initially bare monoclinic HfO2(-111), after adding 10.7 HCl per nm², one impact of a neutral 25 eV Ar atom, incident along the normal, on a line that passes 1.65 Å from Cl 1.4 Å below the top and 0.67 Å from H 4.0 Å below the top, slab at 0 K, at the moment of the greatest force on the projectile by RPBE on r2SCAN geometries (remark: not checked against measurements; one trajectory, not a mean) => PE vs. resting slab + distant projectile 10.71 eV
clean Si(100)-p(2×2) with buckled dimers, one impact of a neutral 25 eV Ne atom, normal incidence, impact line 1.79 Å from a top Si atom and 0.84 Å from another Si atom 1.4 Å below the top, slab at 0 K, at peak force on the projectile by r2SCAN+rVV10 on r2SCAN geometries (remark: not checked against measurements; one trajectory, not a mean) => PE vs. resting slab + distant projectile 8.39 eV